Computed values

hydroxylated (-111) surface of monoclinic HfO2 with 2.3 terminal and 2.3 bridging OH groups per nm², surface O atom (bonded to H and 2 Hf; 0.3 Å below the adsorbate-free surface's top heavy atom) beside intact adsorbed O3, adsorbate coverage of 0.76 per nm²; r²SCAN ΔSCF on r²SCAN+rVV10 geometries (remark: its lab check passed, but had no case like this); O 1s XPS peak position on a binding-energy scale zeroed at the adsorbate-free surface's vacuum level and calibrated with one measured line 536.30 eV; O 1s core-level shift with respect to the substrate line 1.09 eV; O 1s XPS shift due to initial-state effects, measured from the substrate's own peak 0.13 eV; final-state component of the O 1s CLS (referenced to the substrate line) 0.96 eV
thiophene adsorbed on β-Si3N4(0001) with 6.0 F and 6.0 NH per nm², adsorbed without dissociation, 0.67/nm²; HSE06-D3//r²SCAN+rVV10 (remark: not checked against measurements); E_ads (negative for stable adsorption) -0.54 eV